Computed values

[ωB97M-V//r²SCAN+rVV10] ZrO2(-111) (monoclinic, fluorinated surface, 18.0 F/nm²), reaction Zr(C2H5)2* + F* + C2H6(g) → Zr(C2H5)3* + HF(g) at a top Zr atom (originally bonded to 6 F; already out on the surface, 6.4 Å from its lattice site), 1.33 nm² cell of a rebuilt version of the surface (remark: not checked against measurements; the last uptake includes an O atom's return to its site; the surface has many rebuilt forms, and lower ones may exist; the surface is metastable, as it has a lower form): reaction energy of the ligand's uptake = 2.58 eV
[r²SCAN+rVV10] (110) CuCl surface, reaction Cu* + TMEDA(g) → Cu(TMEDA)* (TMEDA = tetramethylethylenediamine) at a top Cu atom (originally bonded to 3 Cl), 1.60 nm² surface cell (remark: not checked against measurements; the whole slab distorted, so it may not be the real surface): reaction energy of the ligand's uptake = -1.56 eV